PBEsol run on intermetallic CaCuIn2 [#63] finished: near-Fermi-level density of states (DOS, window half-width ≈ 0.4 eV) = 0.336 states/eV per atom
r2SCAN run on La2Ni2Sn [P4/mbm], (100) surface, 7.5 Å film (remark: doubtful) finished: near-Fermi-level density of states (DOS, window half-width ≈ 0.2 eV) = 0.716 states/eV per atom
HSE06 run on Bi2BrIO2, nanosheet finished: calculated largest energy gap near the Fermi level = 2.274 eV, calculated energy gap between occupied and unoccupied states = 2.274 eV
optB88-vdW run on ZrRu2Si2 (zirconium ruthenium silicide) [#139], neutral Si vacancy (VSi), 25-atom supercell finished: near-Fermi-level density of states (DOS, window half-width ≈ 0.4 eV) = 0.529 states/eV per atom
PBEsol run on Sc6IrAg5 [Cmmm] finished: incompressibility = 101 GPa
r2SCAN run on LaCoGe3 (lanthanum cobalt germanide) [#107], (100) face, d_slab = 4.3 Å finished: nearest-neighbor distance averaged over all atoms = 2.511 Å, vertical distance between the film's topmost and bottommost nuclei = 2.659 Å, closest atom–atom distance = 2.333 Å
AM05 run on Cs4HF3 [Pm-3m], neutral Cs vacancy (next to 6 F), 32-atom cell finished: calculated energy gap between occupied and unoccupied states = 0.000 eV
r2SCAN run on Ru5Si [P2/m] finished: calculated energy gap = 0.00 eV
HSE06 run on intermetallic InSn2 [#139], (001) face, d_slab = 22.1 Å finished: vacuum work function = 4.13 eV
RPA@r2SCAN run on ordered Na0.25Li0.75O [#8] (remark: doubtful: the cell and its end members may not have kept one structure) finished: mixing enthalpy with respect to C2/m LiO and C2/m NaO = 59.87 meV atom⁻¹
PBEsol run on B2 AlY finished: near-Fermi-level density of states (DOS, window half-width ≈ 0.2 eV) = 0.355 states/eV per atom, avg. Fermi velocity vF = 5.431 10⁵ m/s
SevenNet-l3i5 (machine-learned potential) run on intermetallic La2Pd4InAl3 [#21], neutral Al on the La site (AlLa), 30-atom cell, chemical potentials of the pure elements (remark: doubtful: it relaxed to a cell whose proportions differ from the given one's by over 8%) finished: formation energy = 2.02 eV